Simulation summary

| compound | system | functional | remark | avg. effective CN of Lu | average Lu–ligand distance in the first coordination shell [angstrom] | average Bader charge on the lutetium atoms [e] | mean change of the bond vectors well away from the dopants [angstrom] |
|---|---|---|---|---|---|---|---|
| free-standing wurtzite (P6_3mc) AlN(10-10) slab with 6 cation layers | 3×2, bare, 1 Lu for Al per cell (92 Å²), dopants in the topmost cation layer | r2SCAN+rVV10 | not checked against measurements | 3.0 | 2.098 | 1.88 | 0.00 |